LaIrSbO6 (space group P-31m); MACE-MPA-0 (machine-learned potential); B$_0$ 118 GPa
CsMnOSe (space group #129); DFT (r2SCAN) (remark: not the ground state); theoretical energy band gap 0.0 eV
K$_2$Ag$_2$CuPdS$_4$ (space group #8); PBEsol+DMFT; largest persistent d-electron local moment in the paramagnet 0.060 μB; largest instantaneous d-electron local moment 0.805 μB; mass enhancement factor 1.029
TaMoRuIr5 (space group Pmm2); DFT (r2SCAN); ΔE$_f$ -0.5 eV/atom